Calculated properties

When La$_{Hf}$-Cu$_{i}$ in monoclinic HfO$_2$ (P2$_1$/c) (charge -2, atom: O with 1 Cu at 2.00 Å, 2 Hf at 2.07 to 2.13 Å, 1 La at 2.43 Å and 1 O at 2.59 Å, 2.0 Å from the defect) is calculated with r2SCAN ΔSCF (remark: such values missed their lab check), the core-level O 1s binding-energy shift (relative to the same site in the perfect crystal) is -0.96 eV, the core-level O 1s binding-energy shift (relative to the mean over O's sites in the perfect crystal) is -1.21 eV, the initial-state part of the O 1s shift (relative to the same site in the perfect crystal) is -0.46 eV and the final-state (screening) part of the O 1s shift (relative to the same site in the perfect crystal) is -0.50 eV.

When an N atom (in C4H13N2OSn; bonded to 2 C and Sn) of the adsorbed product of the step O-Sn(NMe2)3* + H2O → O-Sn(NMe2)2(OH)* + HNMe2 (earlier: Sn(NMe2)4 binds at O-H and loses NMe2 as HNMe2) on hydroxylated wurtzite ZnO(0001) (5.6 bridging OH/nm²) (adsorbate coverage of 0.92 per nm²) is calculated with r2SCAN ΔSCF on r2SCAN+rVV10 geometries (remark: its lab check passed, but had no case like this; the slab has an unscreened polarization field; the slab's own field lowers the top's lines by roughly 0.2 eV against the substrate's; the product may have lower forms), the core-level N 1s binding energy (from the vacuum level of the adsorbate-free surface, calibrated to one measured line) is 401.07 eV.

When GaN (P63mc) with As on 6.25% of the N sites (2.7×10²¹ cm⁻³) (periodic array of neutral dopants, at the undoped r2SCAN lattice, site symmetry 3m) is calculated with r2SCAN (remark: not checked against measurements), the mean nearest-neighbor distance of As is 2.202 Å, the shortest nearest-neighbor distance of As is 2.192 Å, the longest nearest-neighbor distance of As is 2.232 Å, the displacement of As from the lattice site is 0.10 Å and the mean nearest-neighbor distance of the replaced atom in the undoped host is 1.948 Å.

We ran r2SCAN on dissolved Pd in NiSi$_2$ (Fm-3m) (chemical potentials bounded by the elemental phases or spontaneous vacancy formation, competing compounds not considered) (remark: not checked against measurements) and found that its equilibrium activation energy of diffusion as an interstitial, from its most stable site (Ni-rich) is 4.74 eV and its equilibrium activation energy of diffusion as an interstitial, from its most stable site (Si-rich) is 4.57 eV.

When the second transition state (TS2) in the mechanism by which HCl cleaves the Sc–N bond of ScCl$_2$(H$_2$O)-NHSc(OH)$_2$(H$_2$O) (a cluster representing ScN) in water (3 further explicit waters, etchant at 1 mol/L, its parts already together, a path on which the metal first binds the new group; at this point: Sc-N breaks and H transfer) is calculated with ωB97M-V/SMD//B3LYP-D4, the Sc-N Wiberg bond order (bond to the leaving group) is 0.20, the intrinsic atomic orbital charge on the central Sc is 1.06 e and the intrinsic atomic orbital charge on the leaving N is -0.94 e.

We ran rev-vdW-DF2 on the band of the antisymmetric deformation of CH3 bonded to two Ru (the lower in wavenumber of 2 such; one mode per cell) at the reacting site after the step AlMe3 → AlMe2* + Me* on bare Ru(0001) (1.0 nm² cell) (remark: such values missed their lab check in r2SCAN+rVV10; the product may have lower forms) and found that its harmonic wavenumber is 1225 cm-1.

When cubic zinc-blende ZnO with Y substituted on 8.33% of the cation sites and 4.17% of the cation sites left vacant for charge compensation (zero external stress, random alloy modelled by one Zn$_{42}$Y$_4$O$_{48}$ SQS) is calculated with r2SCAN (remark: not checked against measurements), the energy relative to the wurtzite phase is 10.2 meV per formula unit.

We ran r2SCAN+rVV10 on an m-Hf$_{0.5}$Zr$_{0.5}$O$_2$ (-111) slab in vacuum (P21/c, 6 cation layers) (Hf and Zr in alternate planes, 2×1 cell, bare, doped with 2 La for Hf and 1 O vacancy per 88 Å² cell, dopants in the outermost cation layer) (remark: this method missed its lab check) and found that its segregation energy from the film's middle (negative if favorable) is -1.824 eV per La.

We ran r2SCAN on an O atom (bonded to 3 In and 1 Ga; 2.74 Å from the defect) at interstitial H (charge -1; as a hydroxyl; nearest metals Ga at 2.3 Å, Ga at 2.4 Å, In at 2.8 Å, In at 3.0 Å and In at 3.1 Å) in amorphous In-Ga oxide (In:Ga = 3:1) (remark: not checked against measurements; a learned potential made the glass; it may ionize in a larger cell; metals trap two of the electrons, and in HSE06 such forms are almost never as stable as charge +1; without the cell's charged background, about 0.2 eV higher per unit of positive charge; with the core hole its sign may differ) and found that its initial-state O 1s binding-energy shift (relative to its element's mean in the defect-free film) is 0.01 eV and its initial-state O 1s binding-energy shift (relative to the same atom without the defect) is 0.05 eV.

We ran PBEsol ΔSCF on r2SCAN geometries on Na$_{Mg}$-V$_{O}$ in B1 MgO (charge +1, atom: Na with 5 O at 2.17 to 2.21 Å, part of the defect) (remark: such values missed their lab check, which had only other elements) and found that its core-level Na 1s binding-energy shift (relative to Na on Mg's site at charge -1) is 1.43 eV.

When thermal ALD of Mo2N on Mo/N-terminated β-Mo2N(001) from MoH2Cp2, then H2, then NH3 (doses: 10 Pa for 2 s then 100 Pa for 10 s then 100 Pa for 10 s, with 5 s purges) is calculated with a mean-field microkinetic model on RPBE//rev-vdW-DF2 (worse than guessing on published processes) (remark: this model missed its lab check; the model lacks some of a nitride's states, so a lack of growth may be false; the precursor already loosens a ligand as it lands; the model has no sink for the precursor's carbon, so any that stays limits growth; saturation is unsure, as dense layers rebuild the surface; no growth of Mo2N, with solid C favoured; that may be false, as this functional puts deposition too far uphill; not yet steady), the net Mo growth per cycle (400 °C) is 0.012 atoms/nm² and the net N growth per cycle (400 °C) is 0.0064 atoms/nm².

We ran ωB97M-V/SMD//B3LYP-D4 on the aqueous cleavage of the Si-N bond of SiF3-NHSiH3 (a cluster model of silicon nitride) by H3PO4 (4 further explicit waters, etchant at 1 mol/L, an alternative to the lowest path found, associative path) (remark: this method missed its lab check; rough, as a constrained structure stands in for a saddle; ωB97M-V's Si-N barriers are far below those from measured etch rates) and found that its Gibbs energy barrier at 25 °C (largest rise from the reactants or any minimum reached first) is 57.9 kJ/mol.

When a N$_{O}$ center in rutile SnO$_2$ (overall spin moment 0 μB when the defect charge is +5, 1 μB when it is +4) is calculated with HSE06 + one-dimensional multiphonon theory (remark: it has rearranged away from the named sites; the same atoms are lower as another defect; an unsure charge correction; from an extrapolated curve; other routes probably dominate; such values missed their lab check badly, and real capture can be far faster), the direct multiphonon capture cross-section at 300 K (electron capture at charge +5) is 2.9e-17 cm², the direct multiphonon capture cross-section at 150 K (electron capture at charge +5) is 1.4e-17 cm², the direct multiphonon capture cross-section at 450 K (electron capture at charge +5) is 5.2e-17 cm², the direct multiphonon capture coefficient at 300 K (electron capture at charge +5) is 7.1e-10 cm³/s and the activation energy of the capture cross-section near 300 K (electron capture at charge +5) is 0.04 eV.

We ran PBEsol ΔSCF on r2SCAN+rVV10 geometries on a C atom (bonded to O and W; C-O 1.14 Å, C-W 2.05 Å; one of 2 alike) of intact adsorbed W(CO)6 on bare AlN(10-10) surface (adsorbate coverage of 1.08 per nm²) (remark: its lab check passed, but had no case like this; at best metastable, as a reacted form is lower; a bond of the surface opens) and found that its core-level C 1s binding energy (from the vacuum level of the adsorbate-free surface, calibrated to one measured line) is 290.66 eV.

We ran r2SCAN+rVV10//rev-vdW-DF2 on surface decomposition of CH$_2$NH$_2$* to CH$_2$NH* + H* on the Al termination of NiAl(100) (remark: not checked against measurements) and found that its reaction energy (each species adsorbed separately) is -0.46 eV.

When Y migration by the vacancy mechanism in MoC (P-6m2) (on Mo's site, paired with a vacancy of Mo) is calculated with PBEsol on r2SCAN geometries (remark: the same calculation in r2SCAN missed its lab check), the activation energy of diffusion at a fixed vacancy concentration is 2.43 eV.

We ran PBEsol on HSE06 geometries on Mg$_{Si}$-Cu$_{i}$ in alpha-quartz SiO$_2$ (P3$_2$21) (charge +2, spin 3/2, about C1 symmetry, nucleus: O with 1 Si at 1.62 Å, 1 Mg at 1.91 Å and 1 Cu at 1.92 Å, 3.24 Å from the atom with the most spin) (remark: the sign means little, as η is near 1) and found that its quadrupole coupling eQVzz/h of ¹⁷O is -4.61 MHz.

We ran rev-vdW-DF2 on an ordered monolayer of the phosphonic acid C18H39O3P (R-PO(OH)2 → RPO3H* + H*, R = octadecyl, H* on a surface anion) on bare tetragonal SrTiO3(001), SrO-ended (coverage 3.3 molecules nm⁻², 1 per surface cell) (remark: this kind of calculation missed its lab check; protons moved, so the layer isn't quite the equation's product; includes a rearrangement of the surface) and found that its monolayer thickness (from the uncoated surface's top atom to the molecules', not counting H) is 16.2 Å.

We ran HISS on an O vacancy complexed with NH near the m-HfO$_2$(001)/a-SiO$_2$ heterointerface (d$_{int}$ = 6.2 Å (in a-SiO$_2$, from interface #1)) (remark: one site in one model; not checked against measurements) and found that its binding energy (positive if bound) relative to a free NH radical (charge +1 before and after) is 5.43 eV, its binding energy (positive if bound) relative to a free NH radical (charge 0 before and after) is 5.88 eV and its binding energy (positive if bound) relative to a free NH radical (Fermi level at the CBM of monoclinic HfO2) is 5.88 eV.

When the ligand transfer F* + SiH2Cl2 → Cl* + SiH2FCl, which hands Cl to a top Al atom (originally bonded to 3 O and 3 F) on fluorinated α-Al$_2$O$_3$ (0001) surface with an F coverage of 15.3 nm⁻² (surface area of 1.37 nm² per cell) is calculated with transition-state theory on r2SCAN+rVV10 (remark: this method missed its lab check on barriers; a surface atom is also pulled from its site), the log10 of the rate of crossing the barrier in s⁻¹ (from the gas at 1 Torr, per free site, 150 °C) is -32.5, the log10 of the rate of crossing the barrier in s⁻¹ (from the gas at 1 Torr, per free site, 250 °C) is -26.0, the log10 of the rate of crossing the barrier in s⁻¹ (from the gas at 1 Torr, per free site, 350 °C) is -21.5, the log10 of the rate constant of crossing the barrier in s⁻¹ (from the adsorbed state, 150 °C) is -24.2, the log10 of the rate constant of crossing the barrier in s⁻¹ (from the adsorbed state, 250 °C) is -17.3 and the log10 of the rate constant of crossing the barrier in s⁻¹ (from the adsorbed state, 350 °C) is -12.6.

We ran r2SCAN+rVV10 on a substrate-free film of 6 cation layers cut parallel to (10-10) from a wurtzite-type GaN crystal (P63mc) (2×1 lateral cell (33 Å²), no adsorbates, 1 substitutional In at Ga sites, dopants in cation layer 1 from the surface) (remark: not checked against measurements; the k-mesh can miss a band edge) and found that its ionisation energy (face near the dopants) is 5.38 eV, its ionisation energy (far face) is 5.89 eV, its electron affinity (face near the dopants) is 3.90 eV, its electron affinity (far face) is 4.41 eV and its calculated band gap (counting any surface states) is 1.48 eV.

When the Rh(acac)(CO)$_2$* → Rh(acac)(CO)* + CO* step on Rh(111) with 6.4 CH$_3$ per 100 Å² preadsorbed (1.57 nm² cell, acac: acetylacetonate) is calculated with rev-vdW-DF2 (remark: this method missed its lab check on clean surfaces' barriers; any barrier to entering the layer is left out), the energy of the transition state relative to the gas-phase reactant is -2.34 eV.

We ran rev-vdW-DF2 on the band of the rock of CH3 bonded to Si (mixed with the antisymmetric Si-C stretch of CH3 bonded to Si; the 3rd highest in wavenumber of 4 such; 2 modes per cell) at the reacting site after the step SiMe3(NMe2) → SiMe3* + NMe2* on bare InP(110) surface (in-plane cell area of 1.5 nm²) (remark: the product may have lower forms) and found that its harmonic wavenumber (intensity-weighted mean) is 738 cm-1.

We ran LAK on r2SCAN geometries on an O atom (bonded to 3 In and 1 Ga; 2.37 Å from the defect) at interstitial H (charge -1; as a hydroxyl; nearest metals In at 2.1 Å, In at 2.4 Å, In at 2.4 Å, In at 2.7 Å and In at 2.8 Å) in amorphous indium gallium oxide with an atomic In:Ga ratio of 2:1 (remark: such values missed their lab check; a learned potential made the glass; the structure isn't a minimum in HSE06; it may ionize in a larger cell; metals trap two of the electrons, and in HSE06 such forms are almost never as stable as charge +1) and found that its quadrupole coupling C_Q of ¹⁷O is 2.84 MHz.